DFT results

When an unsupported 2.95-nm-thick nanosheet with (001) faces, made of NbAs (I4_1md) (20 atomic layers, unlike faces with the top one Nb-terminated, with 8.3 H atoms/nm² adsorbed in an ordered layer on the top face, in a competing nonmagnetic state) is calculated with r2SCAN (remark: its moments are unsure; functionals differ widely on its moments; not relaxed again in its lowest spin state; the magnetic state may be spurious), the ΔE per 21-atom cell with respect to the magnetic configuration with moments of up to 0.43 μB totalling 0.5 μB is 0.008 eV.